First-principles data

vdW-DF-cx gives an atomically thin sheet of MnSn2O2Cl2 [No. 12] (2-layer) (remark: not the ground state) a magnetic moment per atom of 0.7 Bohr magnetons per atom.
SevenNet-l3i5 (machine-learned potential) gives Hf2NbVN4 (0 1 0) [No. 8] (7.8 Å thick film) an E_surf of 2.2 J/m^2.